Computed values

Within DD-r²SCAN, N on O's site next to N on O's site in cubic Y2O3 (space group Ia-3) (in its lowest form at each charge) (remark: the supercell may bias an open shell's anisotropy; not checked against measurements) is found to have a slope of the formation energy with tensile biaxial strain in the (001) plane (charge +3, Fermi level at the valence band top, minimum over orientations) of -169 meV/%, a slope of the formation energy with tensile biaxial strain in the (001) plane (charge +3, Fermi level at the valence band top, maximum over orientations) of -41 meV/%, a slope of the formation energy with tensile strain under uniaxial stress along [110] (charge +3, Fermi level at the valence band top, minimum over orientations) of -76 meV/% and a slope of the formation energy with tensile strain under uniaxial stress along [110] (charge +3, Fermi level at the valence band top, maximum over orientations) of 17 meV/%. The W(Hf)-Sr(Hf) complex in baddeleyite-type HfO2 (global-minimum configuration found for each charge state) was studied in r2SCAN meta-GGA (remark: the supercell may bias an open shell's anisotropy; not checked against measurements), where its slope of the formation energy with tensile biaxial strain in the (001) plane (charge -2, Fermi level at the valence band top) equals -256 meV/% and its slope of the formation energy with tensile strain under uniaxial stress along [100] (charge -2, Fermi level at the valence band top) equals -156 meV/%. The Fe(Ga)-F(O) complex in monoclinic Ga2O3 (global-minimum configuration found for each charge state) was studied in HSE06 hybrid DFT (remark: the supercell may bias an open shell's anisotropy; not checked against measurements), where its slope of the formation energy with tensile biaxial strain in the (001) plane (charge 0) equals -99 meV/% and its slope of the formation energy with tensile strain under uniaxial stress along [100] (charge 0) equals -9 meV/%. The F(O)-Al(Si) complex in zircon (ZrSiO4) (global-minimum configuration found for each charge state) was studied in HSE06 hybrid DFT (remark: the supercell may bias an open shell's anisotropy; not checked against measurements), where its slope of the formation energy with tensile biaxial strain in the (001) plane (charge +1, Fermi level at the valence band top) equals -42 meV/%, its slope of the formation energy with tensile strain under uniaxial stress along [100] (charge +1, Fermi level at the valence band top, minimum over orientations) equals -23 meV/% and its slope of the formation energy with tensile strain under uniaxial stress along [100] (charge +1, Fermi level at the valence band top, maximum over orientations) equals -17 meV/%.